Within HSE06-D3(BJ)//r2SCAN+rVV10, the reaction Al* + F* + CH3SH(g) → Al(SCH3)* + HF(g) at a top Al atom (originally bonded to 3 O and 3 F) on fluorinated α-Al2O3(0001), with 15.3 F per nm² (1.37 nm² cell) (remark: not checked against measurements) is found to have a reaction energy for uptake of the ligand of 1.36 eV. Within ωB97M-V//r2SCAN+rVV10, the reaction Hf(HCOO)* + F* + HCOOH(g) → Hf(HCOO)2* + HF(g) at the added Hf atom (originally bonded to 6 F) on (100) surface of HfF₄ with one extra HfF₄ unit (surface unit cell of 1.52 nm²) (remark: not checked against measurements) is found to have a reaction energy for uptake of the ligand of -0.71 eV.